Calculated properties

hexagonal Er5NiPb3 [P63/mcm, hexagonal], (10-10) surface, Pb-terminated, with Er beneath / r2SCAN meta-GGA / Δz of surface Pb (positive away from the slab center) -0.08 Å
monoclinic Hf2NiP [P21/m, monoclinic], (10-1) surface, terminated by 2 Hf, with NiP beneath / r2SCAN meta-GGA / Δz of surface Hf (positive away from the slab center) -0.14 Å
NiAs-type titanium monoselenide, (10-10) surface, Se-terminated, with 2 Ti beneath / r2SCAN meta-GGA / Δz of surface Se (positive away from the slab center) 0.06 Å
orthorhombic Ag2SnTeS2 [Cmc21, orthorhombic], (010) surface, terminated by 2 Ag, with 2 S beneath / r2SCAN+rVV10 / Δz of surface Ag (positive away from the slab center) -0.91 Å
TlNdP2S7 [P21/c], (110) surface, ending in S over TlS / r2SCAN+rVV10 / Δz of surface S (positive away from the slab center) -0.01 Å
orthorhombic ZnPt3O6 [Cmmm, orthorhombic], (021) surface, terminated by 2 O, with O beneath / r2SCAN meta-GGA / Δz of surface O (positive away from the slab center) 0.04 Å
orthorhombic CsNaMoO4·2H2O [P212121, orthorhombic], (010) surface, terminated by half a layer of O, with H, half a layer of O and MoOH beneath / r2SCAN meta-GGA / Δz of surface O (positive away from the slab center) -0.16 Å
trigonal Bi2Se [P-3m1, trigonal], (01-11) surface, Se-terminated, with Bi beneath / r2SCAN+rVV10 / Δz of surface Se (positive away from the slab center) -0.30 Å
tetragonal Ti2CoPd [P4/mmm, tetragonal], (100) surface, terminated by half a layer of Ti, with CoPd beneath / r2SCAN meta-GGA / Δz of surface Ti (positive away from the slab center) -0.32 Å
monoclinic HfSe2S [P21/m, monoclinic], (100) surface, Se-terminated, with Hf beneath / r2SCAN+rVV10 / Δz of surface Se (positive away from the slab center) 0.05 Å
L21 Ni2HfGa, (110) surface, Ni2HfGa-terminated, with Ni2HfGa beneath / r2SCAN meta-GGA / Δz of surface Ni (positive away from the slab center) -0.11 Å / Δz of surface Hf (positive away from the slab center) 0.12 Å / Δz of surface Ga (positive away from the slab center) -0.01 Å
triclinic TmWO4Cl [P-1, triclinic], (110) surface, O-terminated, with Cl and W beneath / r2SCAN meta-GGA / Δz of surface O (positive away from the slab center) -0.02 Å